Calculated properties

crystal & space group & method & result \\
\hline
PtRu3V2 & I41/amd & DFT-r2SCAN & platinum electric field gradient (Vzz) 3.67 ×10²¹ V/m²; EFG asymmetry parameter η at the Pt site 0.00 \\
Hf3RhIr2Al3 & P-62m & DFT-r2SCAN & iridium electric field gradient (Vzz) 42.5 ×10²¹ V/m²; EFG asymmetry parameter η at the Ir site 0.00; Ir NQCC (absolute value) 839 MHz; highest Ir NQR frequency 420 MHz \\
IrBiCaO6 & P-31c & DFT-r2SCAN & bismuth electric field gradient (Vzz) 1.51 ×10²¹ V/m² \\
PtNb4Ta5 & P4/mmm & DFT-r2SCAN & platinum electric field gradient (Vzz) -25.3 ×10²¹ V/m²; EFG asymmetry parameter η at the Pt site 0.00 \\
YBiHgO4 & C2/m & DFT-r2SCAN & mercury electric field gradient (Vzz) -67.1 ×10²¹ V/m²; EFG asymmetry parameter η at the Hg site 0.10; Hg NQCC (absolute value) 628 MHz; highest Hg NQR frequency 314 MHz \\
BaAuInGe2 & I4mm & DFT-r2SCAN & gold electric field gradient (Vzz) -1.80 ×10²¹ V/m²; EFG asymmetry parameter η at the Au site 0.00 \\
Sr2AuAl4Si3 & P-4m2 & DFT-r2SCAN & gold electric field gradient (Vzz) -23.8 ×10²¹ V/m²; EFG asymmetry parameter η at the Au site 0.00 \\
MnHgCu2S4 & I-42m & DFT-r2SCAN & mercury electric field gradient (Vzz) 2.03 ×10²¹ V/m²; EFG asymmetry parameter η at the Hg site 0.00 \\
Pt4Rh4Nb & I4/mmm & DFT-r2SCAN & platinum electric field gradient (Vzz) -2.96 ×10²¹ V/m²; EFG asymmetry parameter η at the Pt site 0.06 \\
Pt2VNb & P4/mmm & DFT-r2SCAN & niobium electric field gradient (Vzz) 0.28 ×10²¹ V/m²; Nb NQCC (absolute value) 2.13 MHz; highest Nb NQR frequency 0.355 MHz \\
Pd5AuTe & P4/mmm & DFT-r2SCAN & gold electric field gradient (Vzz) 0.98 ×10²¹ V/m²; EFG asymmetry parameter η at the Au site 0.00; Au NQCC (absolute value) 12.9 MHz; highest Au NQR frequency 6.46 MHz \\
SnAuYTe3 & Pnma & r²SCAN+rVV10 & gold electric field gradient (Vzz) 20.3 ×10²¹ V/m²; EFG asymmetry parameter η at the Au site 0.58; Au NQCC (absolute value) 268 MHz; highest Au NQR frequency 141 MHz \\
La8IrPt3Te4 & R-3m & r²SCAN+rVV10 & iridium electric field gradient (Vzz) -4.59 ×10²¹ V/m²; EFG asymmetry parameter η at the Ir site 0.00; Ir NQCC (absolute value) 90.5 MHz; highest Ir NQR frequency 45.2 MHz; platinum electric field gradient (Vzz) -4.72 ×10²¹ V/m²; EFG asymmetry parameter η at the Pt site 0.62 \\
MoSi2-type Al2Os & - & DFT-r2SCAN & osmium electric field gradient (Vzz) -32.4 ×10²¹ V/m²; EFG asymmetry parameter η at the Os site 0.00; Os NQCC (absolute value) 673 MHz; highest Os NQR frequency 337 MHz \\
SnAu2Sr3 & P4/mmm & DFT-r2SCAN & gold electric field gradient (Vzz) 5.52 ×10²¹ V/m²; EFG asymmetry parameter η at the Au site 0.00; Au NQCC (absolute value) 73.0 MHz; highest Au NQR frequency 36.5 MHz \\
Bi4Au2Sr & Cmmm & r²SCAN+rVV10 & gold electric field gradient (Vzz) -14.4 ×10²¹ V/m²; EFG asymmetry parameter η at the Au site 0.02 \\
Hf2Pt3Au3 & R32 & DFT-r2SCAN & gold electric field gradient (Vzz) -26.2 ×10²¹ V/m²; EFG asymmetry parameter η at the Au site 0.73; Au NQCC (absolute value) 346 MHz; highest Au NQR frequency 188 MHz \\
UHgBr6 & P-1 & r²SCAN+U & mercury electric field gradient (Vzz) -31.1 ×10²¹ V/m²; EFG asymmetry parameter η at the Hg site 0.13; Hg NQCC (absolute value) 291 MHz; highest Hg NQR frequency 146 MHz \\
MnRhPtCu & Pmmm & DFT-r2SCAN & platinum electric field gradient (Vzz) 6.11 ×10²¹ V/m²; EFG asymmetry parameter η at the Pt site 0.69; EFG asymmetry parameter η at the Cu site 0.08 \\
In4Pt & P4/mmm & DFT-r2SCAN & platinum electric field gradient (Vzz) 4.92 ×10²¹ V/m²; EFG asymmetry parameter η at the Pt site 0.00 \\
HgCoS4C4N4 & I-4 & DFT-r2SCAN & mercury electric field gradient (Vzz) 8.88 ×10²¹ V/m²; EFG asymmetry parameter η at the Hg site 0.00; Hg NQCC (absolute value) 83.1 MHz; highest Hg NQR frequency 41.5 MHz \\
IrFeBiO6 & P-31c & r²SCAN+U & iridium electric field gradient (Vzz) 15.7 ×10²¹ V/m²; EFG asymmetry parameter η at the Ir site 0.00; Ir NQCC (absolute value) 311 MHz; highest Ir NQR frequency 155 MHz \\
Ir2MnNa2S6 & C2/m & DFT-r2SCAN & iridium electric field gradient (Vzz) 7.06 ×10²¹ V/m²; EFG asymmetry parameter η at the Ir site 0.28; Ir NQCC (absolute value) 139 MHz; highest Ir NQR frequency 70.6 MHz \\
Au6AgBa2Si & R-3m & DFT-r2SCAN & gold electric field gradient (Vzz) -24.4 ×10²¹ V/m²; EFG asymmetry parameter η at the Au site 0.07; Au NQCC (absolute value) 323 MHz; highest Au NQR frequency 161 MHz \\
AuSr2Ba & R-3m & DFT-r2SCAN & barium electric field gradient (Vzz) -3.57 ×10²¹ V/m²; Ba NQCC (absolute value) 20.4 MHz; highest Ba NQR frequency 10.2 MHz; strontium electric field gradient (Vzz) 0.61 ×10²¹ V/m²; EFG asymmetry parameter η at the Sr site 0.00 \\
Hg2MnTa2Se6 & C2/m & r²SCAN+rVV10 & mercury electric field gradient (Vzz) -3.24 ×10²¹ V/m²; EFG asymmetry parameter η at the Hg site 0.13; Hg NQCC (absolute value) 30.3 MHz; highest Hg NQR frequency 15.2 MHz; EFG asymmetry parameter η at the Mn site 0.73 \\
Au2MgBa5 & I4/mcm & DFT-r2SCAN & magnesium electric field gradient (Vzz) -0.57 ×10²¹ V/m²; Mg NQCC (absolute value) 2.74 MHz; highest Mg NQR frequency 0.821 MHz; gold electric field gradient (Vzz) 6.63 ×10²¹ V/m²; EFG asymmetry parameter η at the Au site 0.17; Au NQCC (absolute value) 87.6 MHz \\
PtY2La & Pnma & DFT-r2SCAN & platinum electric field gradient (Vzz) 37.2 ×10²¹ V/m²; EFG asymmetry parameter η at the Pt site 0.54 \\
HgAgCsSe2 & Cmme & r²SCAN+rVV10 & mercury electric field gradient (Vzz) -6.12 ×10²¹ V/m²; EFG asymmetry parameter η at the Hg site 0.86; Hg NQCC (absolute value) 57.3 MHz; highest Hg NQR frequency 32.0 MHz \\
CaYZnIn & P4mm & DFT-r2SCAN & indium electric field gradient (Vzz) -7.12 ×10²¹ V/m²; EFG asymmetry parameter η at the In site 0.00 \\
Hf2PdPt & Pmn21 & DFT-r2SCAN & platinum electric field gradient (Vzz) 29.8 ×10²¹ V/m²; EFG asymmetry parameter η at the Pt site 0.01 \\
AuPd2Ca8 & Cm & DFT-r2SCAN & gold electric field gradient (Vzz) -7.20 ×10²¹ V/m²; EFG asymmetry parameter η at the Au site 0.56 \\